When a nearest-neighbor Sc_Al–H_i pair in aluminum nitride (charge +1, atom: Sc with 4 N at 2.03 to 2.13 Å, part of the defect) is calculated with PBEsol ΔSCF on r²SCAN geometries (remark: such values missed their lab check, which had only other elements), the core-level Sc 2p binding-energy shift (relative to Sc on Al's site at charge 0) is 1.06 eV. We ran PBEsol ΔSCF on r²SCAN geometries on a nearest-neighbor Sc_Mg–H_i pair in magnesium oxide (charge 0, atom: Sc with 1 H at 1.72 Å and 6 O at 2.17 to 2.19 Å, part of the defect) (remark: such values missed their lab check, which had only other elements) and found that its core-level Sc 2p binding-energy shift (relative to Sc on Mg's site at charge +1) is -1.47 eV. We ran r²SCAN ΔSCF on a nearest-neighbor F_O–Vac_Sc pair in cubic scandium oxide (Ia-3, cubic) (charge -2, on the Sc site with 6 O at 2.12 Å, atom: Sc with 5 O at 1.97 to 2.18 Å and 1 F at 2.24 Å, 2.2 Å from the defect) (remark: such values missed their lab check, which had only other elements) and found that its core-level Sc 2p binding-energy shift (relative to the same site in the perfect crystal) is -0.45 eV, its core-level Sc 2p binding-energy shift (relative to the mean over Sc's sites in the perfect crystal) is -0.47 eV, its initial-state part of the Sc 2p shift (relative to the same site in the perfect crystal) is -0.48 eV and its final-state (screening) part of the Sc 2p shift (relative to the same site in the perfect crystal) is 0.03 eV.